compound & symmetry & case & theory & remark & result \\
\hline
monoclinic HfO2 & P21/c & C on O's site next to W on Hf's site & DFT-r2SCAN & the host may rearrange around C_O–W_Hf(+4); C_O–W_Hf can rearrange into a lower defect & binding energy (positive if they attract) (C_O(+3) + W_Hf(+1) → C_O–W_Hf(+4)) 0.40 eV \\
α-quartz silicon(IV) oxide & - & vacancy-F pair (V_O–F_O) & DFT-r2SCAN & the host may rearrange around F_O(0) & binding energy (positive if they attract) (F_O(0) + v_O(0) → F_O–v_O(0)) 0.67 eV \\